With DFT (r2SCAN), we obtain for Pb4GaSb3O13 (R3m) a Ga-site V_zz of 0.119 ×10²¹ V/m², a gallium electric field gradient (EFG) asymmetry parameter of 0.00, a Ga quadrupolar coupling constant C_Q (absolute value) of 0.493 MHz, a highest ν_NQR(Ga) of 0.247 MHz, a Sb-site V_zz of -13.1 ×10²¹ V/m² and an antimony electric field gradient (EFG) asymmetry parameter of 0.03.
Calculations on LiCd2InSe4 (Cm) with r²SCAN+rVV10 yield a Li-site V_zz of 0.069 ×10²¹ V/m², a lithium electric field gradient (EFG) asymmetry parameter of 0.12, a Li quadrupolar coupling constant C_Q (absolute value) of 0.067 MHz, a highest ν_NQR(Li) of 0.034 MHz, an In-site V_zz of -7.39 ×10²¹ V/m² and an indium electric field gradient (EFG) asymmetry parameter of 0.09.
Calculations on CaAu3Bi (Cmcm) with DFT (r2SCAN) yield a Ca-site V_zz of 1.36 ×10²¹ V/m², a calcium electric field gradient (EFG) asymmetry parameter of 0.16, a Ca quadrupolar coupling constant C_Q (absolute value) of 1.34 MHz, a highest ν_NQR(Ca) of 0.287 MHz, a Bi-site V_zz of 16.1 ×10²¹ V/m² and a bismuth electric field gradient (EFG) asymmetry parameter of 0.04.
With DFT (r2SCAN), we obtain for UGa3 (Pm-3m) a U-site V_zz of 0.00 ×10²¹ V/m², a Ga-site V_zz of 9.44 ×10²¹ V/m², a gallium electric field gradient (EFG) asymmetry parameter of 0.00, a Ga quadrupolar coupling constant C_Q (absolute value) of 39.0 MHz and a highest ν_NQR(Ga) of 19.5 MHz.
Calculations on C4H12I5N (C2/c) with r²SCAN+rVV10 yield a N-site V_zz of -0.051 ×10²¹ V/m², a nitrogen electric field gradient (EFG) asymmetry parameter of 0.42, a N quadrupolar coupling constant C_Q (absolute value) of 0.025 MHz and a highest ν_NQR(N) of 0.021 MHz.
With DFT (r2SCAN), we obtain for Ca3Pd2Si4 (C2/m) a Pd-site V_zz of 5.87 ×10²¹ V/m², a palladium electric field gradient (EFG) asymmetry parameter of 0.47, a Pd quadrupolar coupling constant C_Q (absolute value) of 93.7 MHz and a highest ν_NQR(Pd) of 27.0 MHz.
With r²SCAN+U, we obtain for AcMnTeO6 (Cc) a Te-site V_zz of 3.92 ×10²¹ V/m² and a tellurium electric field gradient (EFG) asymmetry parameter of 0.69.
Calculations on Sr2La2MgTi3O12 (P1) with DFT (r2SCAN) yield a Mg-site V_zz of 0.40 ×10²¹ V/m², a magnesium electric field gradient (EFG) asymmetry parameter of 0.60, a Mg quadrupolar coupling constant C_Q (absolute value) of 1.90 MHz and a highest ν_NQR(Mg) of 0.538 MHz.
With DFT (r2SCAN), we obtain for TlBiCdF6 (P-31c) a Cd-site V_zz of 4.64 ×10²¹ V/m², a cadmium electric field gradient (EFG) asymmetry parameter of 0.00, a F-site V_zz of -4.86 ×10²¹ V/m² and a fluorine electric field gradient (EFG) asymmetry parameter of 0.95.
With r²SCAN+rVV10, we obtain for Rb2Y2USe6 (C2/m) a Rb-site V_zz of -4.53 ×10²¹ V/m², a rubidium electric field gradient (EFG) asymmetry parameter of 0.05, a Rb quadrupolar coupling constant C_Q (absolute value) of 14.6 MHz, a highest ν_NQR(Rb) of 7.32 MHz, an Y-site V_zz of 1.36 ×10²¹ V/m² and an yttrium electric field gradient (EFG) asymmetry parameter of 0.13.
Calculations on Zr3CoRh2 (Cmmm) with DFT (r2SCAN) yield a Co-site V_zz of -0.72 ×10²¹ V/m², a cobalt electric field gradient (EFG) asymmetry parameter of 0.82, a Co quadrupolar coupling constant C_Q (absolute value) of 7.36 MHz and a highest ν_NQR(Co) of 1.46 MHz.
Calculations on CrTi3S8 (R-3m) with r²SCAN+rVV10 yield a Cr-site V_zz of -3.63 ×10²¹ V/m², a chromium electric field gradient (EFG) asymmetry parameter of 0.00, a Cr quadrupolar coupling constant C_Q (absolute value) of 13.2 MHz, a highest ν_NQR(Cr) of 6.59 MHz, a Ti-site V_zz of -2.01 ×10²¹ V/m² and a titanium electric field gradient (EFG) asymmetry parameter of 0.07.
Calculations on Nb2FeRh5 (Pbam) with DFT (r2SCAN) yield a Nb-site V_zz of -0.83 ×10²¹ V/m², a niobium electric field gradient (EFG) asymmetry parameter of 0.64, a Nb quadrupolar coupling constant C_Q (absolute value) of 6.39 MHz, a highest ν_NQR(Nb) of 1.03 MHz, a Fe-site V_zz of 6.94 ×10²¹ V/m² and an iron electric field gradient (EFG) asymmetry parameter of 0.27.
Calculations on La5Ru2Ga (I4/mcm) with DFT (r2SCAN) yield a Ru-site V_zz of -3.51 ×10²¹ V/m², a ruthenium electric field gradient (EFG) asymmetry parameter of 0.20, a Ru quadrupolar coupling constant C_Q (absolute value) of 39.0 MHz, a highest ν_NQR(Ru) of 11.6 MHz, a Ga-site V_zz of -3.07 ×10²¹ V/m² and a gallium electric field gradient (EFG) asymmetry parameter of 0.00.
With r²SCAN+rVV10, we obtain for In2Sn2S5 (C2/m) an In-site V_zz of 13.2 ×10²¹ V/m², an indium electric field gradient (EFG) asymmetry parameter of 0.72, an In quadrupolar coupling constant C_Q (absolute value) of 246 MHz, a highest ν_NQR(In) of 39.2 MHz, a Sn-site V_zz of -7.95 ×10²¹ V/m² and a tin electric field gradient (EFG) asymmetry parameter of 0.09.
With DFT (r2SCAN), we obtain for Ba4YCu3O9 (Pm-3n) a Ba-site V_zz of -6.89 ×10²¹ V/m², a barium electric field gradient (EFG) asymmetry parameter of 0.00, a Ba quadrupolar coupling constant C_Q (absolute value) of 39.3 MHz, a highest ν_NQR(Ba) of 19.6 MHz, an Y-site V_zz of 0.00 ×10²¹ V/m² and a Cu-site V_zz of 5.98 ×10²¹ V/m².
Calculations on Ba3Mg2Ag7 (R-3m) with DFT (r2SCAN) yield a Mg-site V_zz of -0.88 ×10²¹ V/m², a magnesium electric field gradient (EFG) asymmetry parameter of 0.00, a Mg quadrupolar coupling constant C_Q (absolute value) of 4.23 MHz and a highest ν_NQR(Mg) of 1.27 MHz.
Calculations on CaFe2(PO4)2 (C2/c) with r²SCAN+U yield a Ca-site V_zz of 1.96 ×10²¹ V/m², a calcium electric field gradient (EFG) asymmetry parameter of 0.80, a Ca quadrupolar coupling constant C_Q (absolute value) of 1.93 MHz and a highest ν_NQR(Ca) of 0.386 MHz.
Calculations on YCo4Ge (Cmmm) with DFT (r2SCAN) yield an Y-site V_zz of -9.13 ×10²¹ V/m², an yttrium electric field gradient (EFG) asymmetry parameter of 0.82, a Ge-site V_zz of 1.30 ×10²¹ V/m², a germanium electric field gradient (EFG) asymmetry parameter of 0.93, a Ge quadrupolar coupling constant C_Q (absolute value) of 6.15 MHz and a highest ν_NQR(Ge) of 0.950 MHz.
With DFT (r2SCAN), we obtain for Ni5GeP2 (Immm) a Ge-site V_zz of 4.57 ×10²¹ V/m², a germanium electric field gradient (EFG) asymmetry parameter of 0.48, a Ge quadrupolar coupling constant C_Q (absolute value) of 21.7 MHz, a highest ν_NQR(Ge) of 3.55 MHz, a P-site V_zz of -3.88 ×10²¹ V/m² and a phosphorus electric field gradient (EFG) asymmetry parameter of 0.29.
Calculations on AgRhSe4 (P2/m) with DFT (r2SCAN) yield an Ag-site V_zz of 7.34 ×10²¹ V/m², a silver electric field gradient (EFG) asymmetry parameter of 0.30, a Rh-site V_zz of 2.69 ×10²¹ V/m² and a rhodium electric field gradient (EFG) asymmetry parameter of 0.56.
Calculations on UNi4Zn (F-43m) with DFT (r2SCAN) yield a Ni-site V_zz of -6.11 ×10²¹ V/m², a nickel electric field gradient (EFG) asymmetry parameter of 0.00, a Ni quadrupolar coupling constant C_Q (absolute value) of 23.9 MHz, a highest ν_NQR(Ni) of 12.0 MHz, a Zn-site V_zz of 0.32 ×10²¹ V/m² and a zinc electric field gradient (EFG) asymmetry parameter of 0.00.
With DFT (r2SCAN), we obtain for AsPO5 (C2/c) an As-site V_zz of -12.5 ×10²¹ V/m², an arsenic electric field gradient (EFG) asymmetry parameter of 0.69, an As quadrupolar coupling constant C_Q (absolute value) of 93.6 MHz, a highest ν_NQR(As) of 50.4 MHz, a P-site V_zz of 1.51 ×10²¹ V/m² and a phosphorus electric field gradient (EFG) asymmetry parameter of 0.07.
Calculations on Ta2V3Cr (R-3m) with DFT (r2SCAN) yield a Ta-site V_zz of -3.19 ×10²¹ V/m², a tantalum electric field gradient (EFG) asymmetry parameter of 0.00, a Ta quadrupolar coupling constant C_Q (absolute value) of 245 MHz, a highest ν_NQR(Ta) of 52.4 MHz, a V-site V_zz of 2.61 ×10²¹ V/m² and a vanadium electric field gradient (EFG) asymmetry parameter of 0.25.